{"formula": "indium gallium oxide (In3GaO6)", "sg": "No. 146", "xc": "HSE06@PBE", "computed lowest direct band-gap energy E_dir [eV]": 2.680}
{"formula": "wurtzite zinc sulfide", "sg": "No. 186", "case": "(0001) in-plane biaxial strain of -1.6%", "xc": "revPBE", "computed lowest direct band-gap energy E_dir [eV]": 2.391, "lab value": "unstrained ZnS (2H, P63mc): band gap = 3.91 eV (2 K, gap at Gamma)"}